crystal  space group  case  method  remark  result
LiNbO3-type TiZnO3  R3c, no. 161  Bi_Ti center, 1 in 8  r²SCAN+rVV10  -  ΔE_sub 7.84 eV
Au5Ag4Al  P4/mmm  Pb substituting for Al, 1 in 4  DFT-PBEsol  -  ΔE_sub 2.57 eV
SnHgAg2S2Se2  C2, no. 5  As_S center, 1 in 8  DFT (r2SCAN)  -  a 13.53 Å; unit cell dimension b 5.878 Å; unit-cell parameter c 5.889 Å; average bond length at the dopant site (4 nearest neighbors) 2.551 Å; per-atom volume change ΔV/V0 0.425 %
Pb2CdS3  P-3m1  Se substituting for S (next to 3 Cd and 3 Pb), 1 in 27  DFT (r2SCAN)  -  ΔE_sub 0.10 eV
(11-20)-oriented Sc4MgC2S surface  P-6m2, no. 187  8.4 Å film  hybrid DFT (HSE06)  doubtful: it includes the strain energy of another functional's geometry  surface energy γ 1.54 J/m2
Al4CrMn3B4  Cm, no. 8  -  hybrid DFT (HSE06)  -  E_form 0.10 eV/atom
(100)-oriented Zn3Cd2S5 surface  C2, no. 5  17.6 Å film  r²SCAN+SOC  -  VBM depth below vacuum 5.84 eV
La8SnSb3Te4  R-3m  neutral Sb-on-Te antisite (site 1 of 2), 32-atom cell  DFT-PBEsol  -  N(E) within ~0.4 eV of EF 0.387 states/eV per atom